At the MS2 level, Ta$_{2}$ZrTiSi$_{4}$ (space group Pm, monoclinic) (remark: doubtful: it includes the strain energy of another functional's geometry) shows an energy of formation of -0.53 eV per atom. At the r2SCAN level, Ba2GaAl (space group R3m) (remark: doubtful) shows a density of states within about 0.2 eV of the Fermi level of 0.463 states/eV per atom and a mean Fermi velocity of 2.583 10⁵ m/s.